DFT results

When FeCoPd4Ni10 (#12) is calculated with DFT-PBEsol, the energy of mixing from CoPd2Ni5 and FePd2Ni5 in the Immm structure is -2.303 meV/atom, the Poisson's ratio (Hill average) is 0.367, the longitudinal speed of sound in a polycrystal is 5.433 km/s, the transverse speed of sound in a polycrystal is 2.492 km/s and the elastic Debye temperature is 367.8 K.